Simulation summary

With DFT-LDA, we obtain for tetragonal SrNiSnH (space group No. 129) (biaxially strained by -2.4% in the (100) plane) a theoretical band gap of 0.0 eV. With DFT (PBE), we obtain for cubic V6SnSb (space group No. 200) (biaxially strained by -2% in the (110) plane) a theoretical band gap of 0.0 eV. With DFT-LDA, we obtain for Ge2As2Te5 (space group P-3m1) (+2.4% biaxial strain in the (0001) plane) (remark: doubtful: the gap is so narrow that the bands may be crossed or inverted) a theoretical band gap of 0.1 eV. With BLYP, we obtain for tetragonal TiNiSi2 (space group No. 123) a theoretical band gap of 0.0 eV. Calculations on monoclinic AgGaSeTe (space group No. 8) (-0.8% [001] uniaxial strain) with DFT (PBEsol) yield a theoretical band gap of 0.0 eV. With DFT (PBE), we obtain for a 2D sheet of Sn3S4Se2 a theoretical band gap of 1.0 eV. Calculations on tetragonal MgCuO2 (space group No. 99) with rev-vdW-DF2 yield a theoretical band gap of 0.0 eV. Calculations on trigonal In2GaTe4 (space group No. 156) with DFT-LDA yield a theoretical band gap of 0.0 eV. With DFT (PBE), we obtain for trigonal HfSiC2 (space group No. 156) a theoretical band gap of 0.8 eV. With GW (G₀W₀@PBE), we obtain for orthorhombic HAlO2 (space group No. 31) a theoretical band gap of 8.4 eV. Calculations on monoclinic ordered Ga0.2Al0.8P (space group No. 8) with PBE0@PBE yield a theoretical band gap of 2.9 eV. With DFT (PBE), we obtain for tetragonal Pb2ZrHfO6 (space group No. 123) a theoretical band gap of 2.4 eV.